Ti₄N₃ in I4/mmm was studied in PET-MAD-S 1.6 (machine-learned potential), where its formation energy equals -1.8 eV/atom.
In3Al3PSb5 in P3m1 was studied in HSEsol, where its theoretical widest gap near the Fermi level equals 0.217 eV and its theoretical gap between filled and empty levels equals 0.217 eV.
Within HSE06, a hafnium substitutional on scandium (HfSc) in ScSi₂TaO₈ in I4̄ (1 in every 4 substituted) (remark: doubtful: the k-mesh, or the interpolation on it, may be too coarse) is found to have a theoretical widest gap near the Fermi level of 4.654 eV.
Within r²SCAN, Ti₂Pt in I4/mmm is found to have a volume of 16 Å³/atom.
Within B3LYP, a niobium substitutional on aluminum (NbAl) in sodalite-type tetracalcium trialuminate (1 in every 12 substituted) is found to have a theoretical widest gap near the Fermi level of 3.858 eV and a theoretical gap between filled and empty levels of 1.985 eV.
Within r²SCAN+rVV10, the (101̄0) facet of MoNi₅ in P6̄2m (11.3 Å slab) is found to have a work function of 4.9 eV.
Ti₃InN in C2/m was studied in r²SCAN+SOC, where its volume equals 15 Å³/atom.
Within r²SCAN+D3(BJ), a neutral platinum monovacancy (VPt) (site 2 of 2) in SnPt₃Se₈ in P3̄m1 (36-site supercell) is found to have a density of states within about 0.4 eV of the Fermi level of 0.304 states/eV per atom.
Hf substituting for Zr in ZrTe3 in P21/m (1 in 8) was studied in HSE06+D3(BJ) (remark: doubtful), where its density of states within about 0.4 eV of the Fermi level equals 0.226 states/eV per atom.
A nitrogen substitutional on oxygen (NO) (next to 2 La, 1 Lu and 1 Y) in La₃Y₂LuO₉ in P3m1 (doped with 3.7% nitrogen) was studied in r²SCAN+D3(BJ)-ATM, where its net spin moment of the cell equals 1 μB and its largest spin moment on one atom equals 0.753 μB.
A nanosheet of ordered W₀.₅Mo₀.₅S₁.₅Se₀.₅ in Pmc2₁ (3-layer slab) was studied in rVV10 (remark: doubtful), where its ionization energy equals 5.8 eV.
When SnO (P4/nmm) is measured, the smallest direct gap is 2.27 eV. Within EV93, tin monoxide in Pca2₁ is found to have a theoretical smallest direct gap of 2.249 eV.
The (112̄0) facet of PtNi₂Si₄ in R3̄m (7.3 Å slab) was studied in SCAN+rVV10, where its work function equals 5.1 eV.
In substituting for Sc in ScZr4N4 in I4/m (1 in 4) was studied in r²SCAN, where its lattice constant a equals 7.299 Å, its lattice constant c equals 4.574 Å, its mean distance from the doped site to its 4 nearest neighbours equals 2.528 Å and its change in volume per atom equals 0.977 %.
TlHfS₂Cl in P2₁/m was studied in MACE-MPA-0 (machine-learned potential), where its lowest optical phonon at the zone centre (negative if imaginary) equals 27.77 cm⁻¹.
A zirconium substitutional on indium (ZrIn) in ZnInAlTe₄ in I4̄ (1 in every 5 substituted) was studied in r²SCAN+D3(BJ), where its net spin moment of the cell equals 1 μB and its largest spin moment on one atom equals 0.631 μB.
Within HSE06, a gallium substitutional on zinc (GaZn) in ordered Mg₀.₅Zn₀.₅Ni₂ in F4̄3m (1 in every 4 substituted) is found to have a density of states within about 0.4 eV of the Fermi level of 0.616 states/eV per atom.
A (001)-oriented slab of Co₂Ni (~10 Å slab cut parallel to {100} of the cubic parent structure, with Fe occupying the outermost Co sites) was studied in HSE06, where its density of states within about 0.2 eV of the Fermi level equals 0.317 states/eV per atom and its largest spin moment on one atom equals 3.388 μB.
Y5Sc4Rh4 in I4/m was studied in PBEsol, where its density of states within about 0.4 eV of the Fermi level equals 1.069 states/eV per atom.
Within PBEsol, Sr₂Mn₂SnO₈ in C2/m is found to have a theoretical band gap of 1.2 eV.
A sheet of ZrSe2 in R-3m (3 layers) was studied in r²SCAN+D3(BJ) (remark: doubtful), where its mean electron effective mass equals 0.39 m_e.
The (100) surface of CsRbSb2S4 in C2 (19.7 Å film) was studied in HSE06, where its electron affinity equals 2.4 eV.
Within r²SCAN, a cadmium substitutional on magnesium (CdMg) in MgHfBi in I4/mmm (doped with 10% cadmium) is found to have a density of states within about 0.4 eV of the Fermi level of 0.414 states/eV per atom.
A neutral selenium monovacancy (VSe) (site 7 of 8) in ordered CuGa₀.₇₅Al₀.₂₅Se₂ in P1 (32-site supercell) was studied in LDA, where its theoretical widest gap near the Fermi level equals 0.777 eV and its theoretical gap between filled and empty levels equals 0.777 eV.
Within HSE06, the (112̄0) facet of LiCaGaF₆ in P312 (5.1 Å slab) is found to have a theoretical smallest direct gap of 7.579 eV.
Within r²SCAN+D3(BJ), a neutral Ti vacancy (site 4 of 5) in Ti5NbC3N3 in P3m1 (48-atom cell) is found to have a density of states within about 0.4 eV of the Fermi level of 0.299 states/eV per atom.
A neutral bromine monovacancy (VBr) (next to 2 Ca and 1 Hg) in Ca₂HgBr₆ in C2/m (27-site supercell) was studied in r²SCAN+D3(BJ) (remark: doubtful: the moment doesn't fit the electron count, so bands are partly filled on this k-mesh), where its net spin moment of the cell equals 0.501 μB and its largest spin moment on one atom equals 0.179 μB.
Within PBEsol, an iridium substitutional on platinum (IrPt) in PtNiCu₂Al₆ in Cm (1 in every 4 substituted) is found to have a density of states within about 0.4 eV of the Fermi level of 0.223 states/eV per atom.
Pb2HgS3 in C2/m was studied in HSE06, where its lattice constant a equals 12.49 Å, its lattice constant b equals 6.051 Å, its lattice constant c equals 4.247 Å, its density equals 7.570 g/cm³, its mean distance to the nearest neighbour equals 2.578 Å and its β of the conventional cell equals 103.6 °.
The (110) surface of IrRhZnSn in F-43m (11.0 Å film) was studied in TM, where its density of states within about 0.2 eV of the Fermi level equals 0.471 states/eV per atom.
I substituting for Te in Pb4S2SeTe in P-1 (1 in 4) was studied in HSE06, where its theoretical widest gap near the Fermi level equals 0.815 eV and its theoretical gap between filled and empty levels equals 0.000 eV.
Hf substituting for Nb (site 1 of 2) in ZrNb2WN4 in P3m1 (1 in 8) was studied in PET-OMat-S (machine-learned potential), where its substitution energy equals -1.4 eV.